First-principles data

According to DFT (r2SCAN), tantalum molybdenum nitride (TaMoN) [#160] (remark: doubtful: it includes the strain energy of another functional's geometry) has a formation energy from the elements of -0.57 eV/atom.